Computed values

According to hybrid DFT (HSE06), the V$_{\mathrm{Sn}}$–Ta$_{\mathrm{Sn}}$ center in tetragonal rutile tin(IV) oxide (spin-1/2 center with charge -2 and roughly C1 symmetry) has a net spin on all the O atoms of 1.01 electrons, a net spin on all the Sn atoms of -0.01 electrons and a net spin on all the Ta atoms of 0.00 electrons.
At the hybrid DFT (HSE06) level, a vanadium-for-zirconium substitution in monoclinic zirconium oxide (spin-1/2 center with charge +2 and roughly C1 symmetry) (remark: a lower, rearranged state exists) shows a net spin on all the O atoms of 1.05 electrons, a net spin on all the V atoms of -0.02 electrons and a net spin on all the Zr atoms of -0.03 electrons.